First-principles data

## ordered RbInAs0.75P0.25 (P1, #1)
HSE06 results
computed direct band gap: 1.187 eV
directionally averaged hole effective mass (harmonic mean): 0.815 m₀

## CeFeSi2 (Cmcm, #63)
HISS results
atomic volume: 16.1 Å³/atom

## K2Ge2H4ICl (Pm)
SevenNet-l3i5+D3(BJ) (machine-learned potential) results
remark: doubtful: it relaxed to a cell whose proportions differ from the given one's by over 8%
atomic volume: 22.8 Å³/atom

## ordered Ga0.25Al0.75Sb0.25As0.75 (P3m1, #156)
PBEsol results
incompressibility: 65 GPa

## SrCrSi4O10 (P4/ncc, #130)
LDA+U results
magnetic moment per atom: 0.25 Bohr magnetons per atom

## SnSSe (Pccm)
HSE06+D3(BJ) results
remark: doubtful: it includes the strain energy of another functional's geometry
energy difference ΔE with respect to the Ima2 arrangement having 71% dissimilar-atom pairs: 0.017 meV per atom

## Pb2YSbO6 (Fm-3m, #225)
PBEsol results
remark: doubtful
directionally averaged hole effective mass (harmonic mean): 1.629 m₀

## Ni8In (I4/mmm), spins alternating (001) planes
PBEsol results
mean density of states in a window of roughly ±0.4 eV centred on E_F: 1.967 states/eV per atom
maximum local spin moment: 0.000 μB
total energy minus that of the run with ferromagnetic starting moments: 11.88 meV per Ni atom

## Sn2ZrS3Te3 (P3m1, #156)
SG4 results
remark: doubtful: it includes the strain energy of another functional's geometry
enthalpy of formation: -0.54 eV atom⁻¹

## LaFeO3 (Imma, #74)
r2SCAN results
maximum first-shell La–neighbour separation r_max: 3.237 Å

## MnCu4Al5 (P4/mmm, #123), -1.5% (100) biaxial strain
r2SCAN results
remark: doubtful
mean density of states in a window of roughly ±0.2 eV centred on E_F: 0.286 states/eV per atom

## Ti2NiSi2 (P4/mbm, #127), using the Ti2IrSi2 cell parameters
optB88-vdW results
computed energy gap: 0.00 eV